zirconium mononitride [Fm-3m, #225], random distribution of Cu on the Zr sublattice, 2.9 per 100 lattice sites, or 6% of the Zr sites; GGA-PBEsol; closest Cu···Cu contact: 2.52 angstrom; shortest Cu–Zr distance: 2.77 angstrom; shortest Cu–N distance: 1.85 angstrom; closest Zr···Zr contact: 3.10 angstrom; shortest Zr–N distance: 2.17 angstrom; closest N···N contact: 3.00 angstrom